{"compound": "α-mercury(II) sulfide", "system": "point defect Te_S, 1 in 12", "method": "r2SCANh", "calculated largest energy gap near the Fermi level [eV]": 2.055, "calculated ε(lowest unoccupied) − ε(highest occupied) [eV]": 2.055, "expt.": "undoped HgS (P3121): band gap = 2.0 eV (red form)"}
{"compound": "Ag2CdGeSe2Te2", "space_group": "Fmm2", "method": "HSE06", "calculated energy band gap [eV]": 0.44}
{"compound": "Bi2V3Hf", "space_group": "Cmcm", "method": "PBEsol", "ΔHf [eV per atom]": 0.03}
{"compound": "RbIF (0 0 1)", "space_group": "I4/mmm", "system": "10.3 Å film", "method": "PET-MAD-S 1.6 (machine-learned potential)", "surface energy σ [J m-2]": 1.03}
{"compound": "Pt3Ni2Sc", "space_group": "Cmmm", "method": "MACE-MPA-0 (machine-learned potential)", "ΔHf [eV per atom]": -0.51}
{"compound": "Pd3Ni3Ag2Sn4", "space_group": "P2/m", "system": "neutral Pd vacancy (11-fold site), 24-atom cell, from the pure elements", "method": "BEEF-vdW", "remark": "doubtful: it includes the strain energy of another functional's geometry", "formation energy [eV]": 0.25}
{"compound": "SrAu3Si2", "space_group": "C2/m", "method": "PBEsol", "ΘD (elastic) [K]": 211.7}
{"compound": "TaIr3", "space_group": "R-3m", "system": "(0001) surface, 11.1 Å film", "method": "MS1", "electronic density of states near the Fermi level (within about 0.2 eV) [states/eV per atom]": 0.683}
{"compound": "MgCa5S6 (0 1 0)", "space_group": "C2/m", "system": "5.9 Å film", "method": "HSE06", "conduction band minimum below the vacuum level [eV]": 2.03}
{"compound": "Al5Ru6Mo", "space_group": "Immm", "system": "point defect Fe_Ru (next to 7 Al and 1 Mo), 1 in 12", "method": "r2SCAN", "lattice constant a [angstrom]": 4.243, "length of lattice vector b [angstrom]": 5.984, "c-axis lattice parameter [angstrom]": 12.66, "average bond length at the dopant site (8 nearest neighbors) [angstrom]": 2.560, "volume change per atom [%]": -0.935}
{"compound": "strontium dioxide (SrO2)", "space_group": "Cmcm", "system": "(1 0 0) slab, 10.3 Å film", "method": "r2SCAN+D3(BJ)", "surface energy σ [J m-2]": 0.53}
{"compound": "GaAlIn3PAs4", "space_group": "C2", "method": "r2SCAN", "ΔHf [eV per atom]": -0.43}
{"compound": "Zn6NbZr", "space_group": "P4/mmm", "system": "point defect Ag_Zn (next to 4 Nb and 8 Zn), 1 in 24", "method": "vdW-DF-cx", "electronic density of states near the Fermi level (within about 0.4 eV) [states/eV per atom]": 0.582}
{"compound": "Mn7VB8", "space_group": "P-1", "system": "middle pair", "method": "SOGGA", "remark": "doubtful: it includes the strain energy of another functional's geometry", "pair interaction energy (negative = attractive) [eV]": 0.147}
{"compound": "MgRb2Cl2Br2 (1 0 0)", "space_group": "I4/mmm", "system": "5.0 Å film", "method": "HSE06", "calculated direct band gap [eV]": 5.376}
{"compound": "stannite copper cadmium tin selenide", "space_group": "I-42m", "system": "point defect Na_Sn, 1 in 4", "method": "r2SCAN", "lattice constant a [angstrom]": 5.834, "c-axis lattice parameter [angstrom]": 11.58, "average bond length at the dopant site (4 nearest neighbors) [angstrom]": 2.716, "volume change per atom [%]": 0.172}
{"compound": "AuCu4", "space_group": "Immm", "method": "PBEsol", "B0 [GPa]": 169}
{"compound": "Al2WTi3", "space_group": "P4/mmm", "system": "point defect Re_W, 1 in 4", "method": "PBEsol", "electronic density of states near the Fermi level (within about 0.4 eV) [states/eV per atom]": 0.720}
{"compound": "MnP-type palladium monosilicide", "system": "point defect Ga_Pd, 1 in 16", "method": "PBEsol", "electronic density of states near the Fermi level (within about 0.4 eV) [states/eV per atom]": 0.310}
{"compound": "Ru6TaTi5", "space_group": "Immm", "system": "point defect Ru_Ti× (site 1 of 3), 24-atom cell", "method": "r2SCAN+rVV10", "electronic density of states near the Fermi level (within about 0.4 eV) [states/eV per atom]": 0.510}
{"compound": "Nb2Ta5", "space_group": "I4/mmm", "method": "PBEsol", "V/N [Å3/atom]": 17.6}
{"compound": "Nb3Ir", "space_group": "Pm-3n", "system": "Re substituting for Nb, 1 in 24", "method": "rev-vdW-DF2", "electronic density of states near the Fermi level (within about 0.4 eV) [states/eV per atom]": 0.812}
{"compound": "Cu4ScMg", "space_group": "F-43m", "system": "point defect Sc_Mg×, 48-atom cell, from the pure elements", "method": "BEEF-vdW", "remark": "doubtful: it includes the strain energy of another functional's geometry", "formation energy [eV]": 0.40}
{"compound": "Cu6ZrHf", "space_group": "R-3", "method": "HSE06", "remark": "doubtful: it includes the strain energy of another functional's geometry", "ΔHf [eV per atom]": -0.05}